When LaY4 (space group No. 166) is calculated with DFT-HSE06, the elastic stiffness constant C33 is 68.36 GPa, the elastic stiffness constant C44 is 11.73 GPa, the isotropic Poisson ratio (VRH) is 0.304, the polycrystalline P-wave velocity is 3.401 km/s, the transverse elastic wave velocity in the polycrystal is 1.806 km/s and the Debye temperature ΘD from the average sound velocity is 184.6 K.
We ran DFT (LDA) on chalcopyrite-type CuPN2 (ε_biax = +1.6% in the (100) plane, all other strains zero) and found that its computed minimum direct band gap is 2.183 eV.